Computed values

## reaction HF + Ge(OH)(GeH3)2(SiH3) → GeF(OH)(GeH3)2 + SiH4 in aqueous solution, pure water as a continuum only, non-dissociated solutes at 1 mol/L
r²SCAN-D4/SMD//B3LYP-D4 results
remark: checked against only a few measurements; the continuum hydrates HF too weakly
ΔG_rxn at 25 °C: -59.3 kJ/mol